DFT results

We ran BEEF-vdW on Al2PSb (R-3m, rhombohedral) and found that its density of states within about 0.2 eV of the Fermi energy is 0.376 states/eV per atom.

We ran HISS on YSc2In3 (P4/mmm, tetragonal) and found that its density of states within about 0.2 eV of the Fermi energy is 0.474 states/eV per atom.

When TiRh2 (Cmmm, orthorhombic) is calculated with DFT-HSE06, the density of states within about 0.2 eV of the Fermi energy is 0.452 states/eV per atom.

When Ta3Pd2 (I4/mmm, tetragonal) (+1% biaxial strain parallel to (001)) is calculated with r²SCAN+SOC, the density of states within about 0.2 eV of the Fermi energy is 0.682 states/eV per atom and the mean in-plane normal stress in the tension-positive convention is 2.727 GPa.

When NbCu2 (Immm, orthorhombic) is calculated with DFT (LDA) (remark: doubtful: the k-mesh, or the interpolation on it, may be too coarse), the density of states within about 0.2 eV of the Fermi energy is 0.553 states/eV per atom and the ⟨vF⟩ is 3.888 10⁵ m/s.

When Ni2AuZn (Cmmm, orthorhombic) is calculated with LAK (remark: doubtful: the average over energy may be far from the value at the Fermi level itself, and can even change the other way), the density of states within about 0.2 eV of the Fermi energy is 0.614 states/eV per atom.

We ran GFN1-xTB (tight binding) on Ge2Si2C (R3m, rhombohedral) (-1.2% biaxial strain parallel to (0001)) and found that its density of states within about 0.2 eV of the Fermi energy is 0.096 states/eV per atom, its strain energy per atom is 3.115 meV per atom and its mean in-plane normal stress in the tension-positive convention is -2.227 GPa.

When Mg3RuGa3Ge2 (P-62m, hexagonal) is calculated with DFT-HSE06, the density of states within about 0.2 eV of the Fermi energy is 0.205 states/eV per atom.

We ran vdW-DF3-opt2 on ZrRhPtIn (I-4m2) and found that its density of states within about 0.2 eV of the Fermi energy is 0.493 states/eV per atom and its ⟨vF⟩ is 2.171 10⁵ m/s.

When Nb3Mo3NiAl (Pmm2, orthorhombic) is calculated with DFT-PBEsol, the density of states within about 0.2 eV of the Fermi energy is 1.202 states/eV per atom, the arithmetic mean of the Voigt and Reuss shear moduli is 88.82 GPa, the VRH Young's modulus is 234.1 GPa, the Hill-averaged Poisson ratio is 0.318, the polycrystalline longitudinal sound velocity is 6.154 km s⁻¹ and the vt (polycrystal) is 3.181 km s⁻¹.

When Cu2SnTe3 (Imm2, orthorhombic) (at 3 gigapascals) is calculated with optB86b-vdW, the density of states within about 0.2 eV of the Fermi energy is 0.115 states/eV per atom.

We ran r²SCAN+rVV10+SOC on SrLaAu2P2 (P-3m1) (-3.6% uniaxial strain along [11-20], other dimensions held) and found that its density of states within about 0.2 eV of the Fermi energy is 0.326 states/eV per atom, its strain energy per atom is 17.41 meV per atom and its uniaxial stress (+ tensile, − compressive) is -7.250 GPa.

We ran rMS-RPBEl on Ta3Cr (Pm-3n, cubic) (same cell size and shape as Mo3Cr) and found that its density of states within about 0.2 eV of the Fermi energy is 0.798 states/eV per atom, its spin polarization around the Fermi energy is -21.61 % and its highest spin moment of any atom is 1.460 Bohr magnetons.

When MnNi3Ga2 (P-3m1, trigonal) (+1.5% biaxial strain parallel to (0001)) is calculated with PBEsol+SOC, the density of states within about 0.2 eV of the Fermi energy is 0.616 states/eV per atom, the highest spin moment of any atom is 3.393 Bohr magnetons and the largest magnitude of the atomic orbital moment μL is 0.014 Bohr magnetons.

We ran DFT (LDA) on ZrTiNi2Ge4 (P4mm, tetragonal) (at 10 gigapascals) and found that its density of states within about 0.2 eV of the Fermi energy is 0.638 states/eV per atom.

We ran DFT-r2SCAN on Sn3Si6C (Imm2) (+3% biaxial strain in the (001) plane) and found that its density of states within about 0.2 eV of the Fermi energy is 0.151 states/eV per atom, its strain energy per atom is 16.31 meV per atom and its mean in-plane normal stress in the tension-positive convention is 3.848 GPa.

We ran DFT-r2SCAN on Cu4Si (I-42m) and found that its density of states within about 0.2 eV of the Fermi energy is 0.153 states/eV per atom, its polarization-averaged intraband plasma energy is 4.005 eV, its Drude plasma frequency for light polarized in the basal plane is 3.885 eV, its ωp ∥ c is 4.235 eV, its product of resistivity and electron mean free path, averaged over directions is 23.42 10⁻¹⁶ Ω m² and its resistivity–mean free path product in the basal plane is 24.59 10⁻¹⁶ Ω m².

When Au5Sn (R32, rhombohedral) (at 20 gigapascals) is calculated with LDA (VWN), the density of states within about 0.2 eV of the Fermi energy is 0.249 states/eV per atom.

When Zr3NiO (Cmcm) (+0.75% biaxial strain in the (010) plane) is calculated with DFT-PBEsol, the density of states within about 0.2 eV of the Fermi energy is 0.672 states/eV per atom, the strain energy per atom is 1.647 meV per atom and the mean in-plane normal stress in the tension-positive convention is 2.205 GPa.

When Ba4PO (P2/m, monoclinic) is calculated with DFT-PBEsol, the density of states within about 0.2 eV of the Fermi energy is 0.889 states/eV per atom, the polarization-averaged intraband plasma energy is 2.088 eV and the product of resistivity and electron mean free path, averaged over directions is 33.49 10⁻¹⁶ Ω m².

When TaW2Mo (C2/m) is calculated with HISS, the density of states within about 0.2 eV of the Fermi energy is 0.279 states/eV per atom and the ⟨vF⟩ is 8.523 10⁵ m/s.

When HfW3C2As2 (P3m1, trigonal) (same cell size and shape as HfTa3C2As2) is calculated with DFT-r2SCAN, the density of states within about 0.2 eV of the Fermi energy is 0.460 states/eV per atom.

When TaVCSe2 (P3m1, trigonal) (same cell size and shape as TaNbCSe2) is calculated with HISS, the density of states within about 0.2 eV of the Fermi energy is 0.260 states/eV per atom.

We ran LAK on Ta2W3Ru4 (P-3m1, trigonal) (same cell size and shape as Ta2W3Mo4) (remark: doubtful) and found that its density of states within about 0.2 eV of the Fermi energy is 0.980 states/eV per atom.